First-principles data

formula, case, functional, remark, result
amorphous oxide with a metal composition of In:Ga:Zn = 2:1:2, "Zn atom (bonded to 4 O at 1.95 to 1.99 Å), quenched, defect-free, sample ID 2", r2SCAN with semicore states, such values missed their lab check; a learned potential made the glass, ⁶⁷Zn C_Q 15.1 MHz
wurtzite AlN doped with 16.7% La on the cation sites, "(0001)-oriented film at +3% biaxial strain, single Al40La8N48 special quasirandom structure", DFT-LDA, not checked against measurements, longitudinal wave velocity along the c axis at constant electric displacement 8.22 km s⁻¹